r2SCAN predicts that amorphous Ta50N32O18 with one Ta atom replaced by Pt (site-averaged) (remark: a learned potential made the glass) has a Bader charge of Pt of -0.87 e, a Bader volume of Pt of 19.3 Å³, a magnetic moment of Pt of 0 μB and a distance from Pt to its nearest atom of 2.21 Å.
r2SCAN predicts that (10-10) cleavage through a layer of substitutional Pt on Ta sites in tantalum nitride (space group P-6m2, hexagonal) (WC structure type, Pt coverage 2.95 nm⁻² (1 per 4 primitive surface cells), neutral supercell, cut at a 1.70 Å interplanar gap, N termination on one side and Ta on the other, Pt remaining on the relaxed Ta-terminated surface) (remark: r2SCAN probably overstates the clean faces' magnetism) has a Bader charge of Pt of -0.84 e, a shortest Pt-N distance of 2.122 Å and a height of Pt above the outermost host atom of -1.49 Å.
r2SCAN on r2SCAN+rVV10 geometries gives a surface Pt atom (bonded to 2 H and 9 Pt; 0.1 Å above the adsorbate-free surface's top heavy atom; one of 3 alike) beside reacted trisilylamine (split into H3NSi3 (on Pt) and 6 × H (on Pt)) on bare Pt(111) (coverage 0.94 per nm²) (remark: other products may be lower) a Bader charge of Pt (ground state) of -0.04 e and a Bader charge of Pt (with the core hole, counting its charge) of 0.03 e.